Task: estimate the DFT (r2SCAN) result for an O atom (bonded to 1 In and 3 Zn; 3.83 Å from the defect) at interstitial H (charge -1; as a hydroxyl; nearest metals Zn at 2.4 Å, Zn at 2.5 Å, Zn at 2.5 Å, Ga at 2.5 Å and Zn at 2.9 Å) in amorphous indium gallium zinc oxide with an atomic ratio of In:Ga:Zn = 1:1:2 (remark: not checked against measurements; a learned potential made the glass; it may ionize in a larger cell; metals trap two of the electrons, and in HSE06 such forms are almost never as stable as charge +1; without the cell's charged background, about 0.2 eV higher per unit of positive charge; with the core hole its sign may differ).
Answer: initial-state O 1s binding-energy shift (relative to its element's mean in the defect-free film) 0.02 eV and initial-state O 1s binding-energy shift (relative to the same atom without the defect) -0.09 eV

Q: What does DFT (r2SCAN) give for beryllium diffusion via vacancies in RuTi (No. 221) (on Ru's site, paired with a vacancy of Ru) (remark: not checked against measurements; a structure wasn't relaxed in its final electronic state; an upper bound; activation energies built on it missed their lab check)?
A: The migration barrier (in all three dimensions) is 4.16 eV.

Q: What does r2SCAN on HSE06 geometries give for interstitial Au in wurtzite GaN (P63mc) (charge +2, spin 1/2, about Cs symmetry, nucleus: N with 4 Ga at 1.92 to 1.95 Å, 2.91 Å from the atom with the most spin, mean of 2 alike) (remark: the sign means little, as η is near 1)?
A: The quadrupole coupling eQVzz/h of ¹⁴N is 0.44 MHz.

Q: What does r2SCAN on r2SCAN+rVV10 geometries give for a C atom (bonded to 3 H and N; one of 4 alike) of intact adsorbed W(NtBu)2(NMe2)2 on clean Ru(0001) (coverage 0.63 per nm²) (remark: partly dissociated, with a bond stretched by over 18%; at best metastable, as a reacted form is lower)?
A: The Bader charge of C (ground state) is 0.32 e, the Bader charge of C (with the core hole, counting its charge) is -0.77 e, the adsorbate's gain of Bader electrons with the core hole (which overstates the charge transfer) is 0.61 and the range of the initial-state C 1s shifts over the like atoms (highest less lowest) is 0.49 eV.

Task: estimate the HISS result for interstitial O near the interface of SiO2 on Si3N4 (0.5 Å into the amorphous SiO2 from interface 2, bonded to 2 Si at charge +2, bonded to 2 Si at charge -2) (remark: one site in one model; includes a wider rearrangement of the stack; the same calculation in HSE06 missed its lab check).
Answer: transition level above valence band of amorphous Si3N4 (+1/0) 1.69 eV

Task: estimate the ωB97M-V//r2SCAN+rVV10 result for BCl3 adsorbed on Br-terminated Si(100)-(2×1) with one Br per dimer atom (coverage 0.85 per nm², intact) (remark: not checked against measurements).
Answer: adsorption energy (negative if bound) -0.32 eV

Task: estimate the binary-encounter-Bethe (BEB) theory on G0W0 levels//ωB97X-D3(BJ) result for gaseous HfCp(OMe)3 (name: (cyclopentadienyl)trimethoxohafnium) (remark: not checked against measurements).
Answer: electron-impact ionization rate coefficient (Maxwellian electrons, kT = 2 eV) 9.2e-16 m³/s, electron-impact ionization rate coefficient (Maxwellian electrons, kT = 3 eV) 6.9e-15 m³/s, electron-impact ionization rate coefficient (Maxwellian electrons, kT = 5 eV) 4.2e-14 m³/s and electron-impact ionization rate coefficient (Maxwellian electrons, kT = 10 eV) 2.2e-13 m³/s

Task: estimate the rev-vdW-DF2 result for Si-terminated RhSi(011) (MnP type) with subsurface interstitial S (axes b < a < c, 1.3 S atoms/nm², most stable site 2.15 to 4.3 Å deep) (remark: a whole plane shifted sideways, so it may depend on the slab's size).
Answer: largest displacement of a host atom 1.16 Å and strain energy of the host lattice 3.53 eV

Q: What does rev-vdW-DF2 give for an ordered monolayer of the amine C4H11N (R-NH2 → RNH2*, R = butyl) on clean Ag(111) (5.56 molecules per nm², 2 per cell) (remark: this kind of calculation missed its lab check; not every molecule is bonded to the surface)?
A: The monolayer thickness (from the uncoated surface's top atom to the molecules', not counting H) is 7.5 Å.

Q: What does DFT-PBEsol give for the band of the O-H stretch of weakly hydrogen-bonded OH bonded to Si (the lower in wavenumber of 2 such; one mode per cell) at the reacting site before the step O-H* + Si(nPr)Cl3 → O-SiCl3* + C3H8 on hydroxylated (101) face of α-cristobalite SiO2 with 4.9 OH nm⁻² present as single silanols (1.6 nm² cell) (remark: such values missed their lab check in r2SCAN+rVV10)?
A: The harmonic wavenumber is 3493 cm-1.

Task: estimate the r2SCAN ΔSCF on r2SCAN+rVV10 geometries result for an Al atom (in C2H6Al; bonded to 2 C, and to N and Ti of the surface) of the adsorbed product of the step AlMe3 → AlMe2* + Me* on bare TiN(100) surface (coverage 0.86 per nm²) (remark: not checked against measurements; the program warned about the relaxation's electronic state; the product may have lower forms).
Answer: core-level Al 2p3/2 binding-energy shift (relative to Al bonded to 3 C in gaseous AlMe3, after adding the adsorbate-free surface's work function) -4.07 eV, initial-state part of the Al 2p3/2 shift (relative to Al bonded to 3 C in gaseous AlMe3, after adding the adsorbate-free surface's work function) -0.68 eV and final-state (screening) part of the Al 2p3/2 shift (relative to Al bonded to 3 C in gaseous AlMe3, after adding the adsorbate-free surface's work function) -3.39 eV

Task: estimate the r2SCAN on HSE06 geometries result for ruthenium substituting for germanium in rutile GeO2 (charge +1, spin 3/2, about D2h symmetry, nucleus: O with 3 Ge at 1.88 to 1.91 Å, 3.45 Å from the atom with the most spin, mean of 4 alike) (remark: in a test radical the isotropic part was over 25% off the all-electron value).
Answer: isotropic ¹⁷O hyperfine coupling a -3.01 MHz and axial ¹⁷O hyperfine coupling b (A∥ = a + 2b) -0.72 MHz